{"formula": "sodium-doped Cu2O with a dopant concentration of 10^18 cm⁻³, annealed at 400 °C after growth at 1100 °C, an anion share of 1 and a hydrogen partial pressure of 10^−2 bar", "xc": "VASP (PBEsol)", "remark": "hydrogen from H2 or its compound with the anion, whichever gives it the lower chemical potential", "acceptor level [eV]": 0.145}
{"formula": "thallium-doped SnS with a dopant concentration of 10^18.5 cm⁻³, annealed at 250 °C after growth at 300 °C, an anion share of 1 and a hydrogen partial pressure of 10^−2 bar", "xc": "Our DFT code (r2SCAN)", "remark": "hydrogen from H2 or its compound with the anion, whichever gives it the lower chemical potential; in holes, at the solubility limit", "log10 of the doping limit per cm³": 19.92}
{"formula": "GaLaSr", "sg": "Cmcm", "xc": "r2SCAN+rVV10", "net magnetic moment [μB per atom]": 0.30}
{"formula": "Bi2Ca(010) surface", "sg": "Cmcm", "xc": "DFT (PBE)", "work function [eV]": 3.57}
{"formula": "Os3Pd/Os(0001) under −1.5% strain at 25 °C and 1 Pa", "xc": "RPBE", "lowest exchange energy with the second layer [eV]": 1.22, "barrier of O + H [eV]": 1.73, "barrier of OH + H [eV]": 1.01}
{"formula": "Ge in Si(001) (Δμ_Te = −0.65 eV)", "xc": "DFT (r2SCAN)", "surface energy [J/m²]": 0.766, "mean surface stress [N/m]": -1.10, "distance to a phase boundary [eV]": 0.63, "segregation energy [eV]": -0.00522}
{"formula": "BeHo2BaO5", "sg": "P4/mbm", "xc": "DFT (r2SCAN)", "density [g/cm³]": 8.29, "energy above competing phases [meV/atom]": 183}
{"formula": "LiGe2N3", "sg": "Cc", "xc": "DFT (r2SCAN)", "density [g/cm³]": 4.93, "energy above competing phases [meV/atom]": 46, "cohesive energy [eV/atom]": 4.36}
{"formula": "Ba3MgSe2S3", "sg": "P63/mcm", "xc": "r2SCAN+rVV10", "net magnetic moment [μB per atom]": 0.00}
{"formula": "Pt3CuB", "sg": "P3m1", "xc": "DFT (r2SCAN)", "volume [Å³ per atom]": 13.1}
{"formula": "HfO2: monoclinic HfO2 with 1 Ag, 1 C, 1 O and 1 H added, in charge state +2, structure 9c5c06", "xc": "Our DFT code (PBEsol)", "energy from the start [eV]": -0.15}
{"formula": "Pb2TlCl4F3", "sg": "C2/m", "xc": "DD-r2SCANH with spin-orbit coupling", "excess of the least direct gap over the band gap by DD-r2SCANH [eV]": 0.14}
{"formula": "LiNa3Si2O6(101) surface", "sg": "P21", "xc": "r2SCAN+rVV10", "surface energy [J/m²]": 1.06}
{"formula": "Sr4Y6Pt7Si3", "sg": "Amm2", "case": "no spin", "xc": "r2SCAN+rVV10", "density [g/cm³]": 8.22, "cohesive energy [eV/atom]": 5.54, "states at Fermi level [per eV per atom]": 0.455}
{"formula": "20 µm of 2H-AlGaN2, doped to 1.8e16 cm⁻³", "xc": "Band-to-band tunnelling model with HSE06 gap and PBE momentum matrix elements", "log10 of the tunnelling current at breakdown [A/cm²]": -14.4}
{"formula": "4H-SiC with gallium doping of 10^18.5 cm⁻³ for a growth temperature of 1525 °C and an anion share of 0.8", "xc": "VASP (PBEsol with hybrid band edges)", "log10 of the holes per cm³": 15.30, "acceptor level [eV]": 0.454, "log10 of the compensating charge per cm³": 15.13, "supersaturation [eV]": 0.334}
{"formula": "Zr3Si5 on silicon doped at 2.5 × 10²⁰ cm⁻³ with gallium occupying 1/3 of the sites in plane 1", "xc": "DFT (PBEsol)", "work of separation [J/m²]": 2.69, "Fermi level's depth in the slab's own bands [eV]": 0.0057}
{"formula": "NiMoAs", "sg": "Pnma", "xc": "DFT (r2SCAN)", "net magnetic moment [μB per atom]": 0.28}
{"formula": "KLaCdTe3", "sg": "R3m", "case": "interstitial H", "xc": "r2SCAN+rVV10, against HSE06's band edges", "defect's donor level, below the conduction-band bottom [eV]": 1.25, "defect's acceptor level, above the valence-band top [eV]": 0.86, "defect's deepest level, from the nearer band edge [eV]": 0.86}
{"formula": "ThSi2-type barium digermanide(110) surface", "xc": "DFT (PBE)", "surface energy [J/m²]": 0.48}
{"formula": "Ag3TeI", "sg": "R3", "xc": "hybrid DFT (HSE06)", "theoretical band gap [eV]": 1.60}
{"formula": "Rh2ScCa(210) surface", "sg": "Fm-3m", "xc": "DFT (r2SCAN)", "surface energy [J/m²]": 1.52}
{"formula": "AlCuGeSe4(001) surface", "sg": "I-4", "case": "against: TiO2", "xc": "HSE06, with the vacuum from r2SCAN+rVV10", "ionisation energy by HSE06 [eV]": 5.50, "electron affinity by HSE06 [eV]": 4.06}
{"formula": "GdBC", "sg": "P-6m2", "xc": "DFT (PBE)", "largest atomic moment [μB]": 6.87, "magnetisation [T]": 0.00, "size of the spin polarisation at Fermi level [%]": 0.0, "lead of parallel spins over the best other order [meV per magnetic atom]": -1}